We ran HSE06 on lithium- and phosphorus-codoped wurtzite GaN, with 12.5% and 12.5% of cation sites occupied, respectively (stress-free, one quasi-random Ga36Li6P6N48 cell, single domain) (remark: the same calculation in r2SCAN+rVV10 missed its lab check) and found that its piezoelectric coefficient d33 is 1.6 pm/V, its piezoelectric coefficient d31 is -1.1 pm/V, its piezoelectric coefficient d15 is -2.7 pm/V and its d33,f of a substrate-clamped film along the c axis is 0.97 pm/V.

We ran LAK on r2SCAN geometries on an O atom (bonded to 1 In, 1 Ga and 2 Zn; 3.73 Å from the defect) at interstitial H (charge -1; as H on metal; nearest metals Zn at 1.7 Å, Zn at 1.7 Å, Ga at 2.5 Å, Zn at 3.0 Å and Ga at 3.2 Å) in In-Ga-Zn oxide (amorphous, 1:1:2 metal atomic ratio) (remark: such values missed their lab check; a learned potential made the glass; usually not the lowest form at this charge; the sign means little, as η is near 1) and found that its ¹⁷O NMR quadrupolar coupling parameter C_Q is 4.09 MHz.